Simulation summary

When Ag$_{2}$TaHf$_{5}$ (No. 115) is calculated with HSE06 (remark: doubtful: it includes the strain energy of another functional's geometry), the formation energy is 0.16 eV per atom.

We ran r2SCAN on a neutral Ag-on-In antisite (site 3 of 5) in Ag3In5Sn (Cm) (27-atom cell, from the pure elements) and found that its formation energy is 0.05 eV.

When Na replacing Ba (Na$_{Ba}$) (12-fold site) in Nb$_{2}$SrBa$_{3}$O$_{9}$ (No. 164) (substituted fraction x = 1/9) is calculated with r2SCAN (remark: doubtful: the cell's symmetry or starting geometry may have kept it from a lower structure), the substitution energy is 5.46 eV.

We ran MACE-MPA-0 (machine-learned potential) on PtNbGe (No. 11) and found that its formation energy is -0.52 eV per atom.